{"compound": "Al bearing 2 CH3CH(CH2)CH3 ligands, adsorbed on the mixed Al–Rh-terminated (110) facet of RhAl", "method": "rev-vdW-DF2", "Bader charge on the adsorbate (net) [e]": 0.56, "ΔWF on adsorption, 1.01 nm² per adsorbate [eV]": -0.58, "highest harmonic vibrational frequency of the adsorbate [cm-1]": 2987}